At the DFT (r2SCAN) level, an O vacancy with added 2 F near the interface of amorphous HfO2 on amorphous SiO2 (2.0 Å into the amorphous HfO2 from interface 1) (remark: one site in one model; the defect moves or rebonds away from this site; a lower structure may be missing; not checked against measurements) shows an E_B (positive = exothermic binding) from 2 atomic F, same charge +2 on both sides of the reaction of 6.60 eV, an E_b relative to 2 free F atoms (positive if bound), E_F at the VBM of a-HfO2 of 6.60 eV and an energy required to remove 2 F as free atoms, with E_F at the mid-gap of amorphous HfO2 of 10.48 eV. According to DD-RSH-CAM, a selenium-on-fluorine substitution (Se_F) in cubic CaF2 (remark: this method missed its lab check on levels) has a full width at half maximum of the emission band at 300 K for hole capture at charge -1 of 0.71 eV.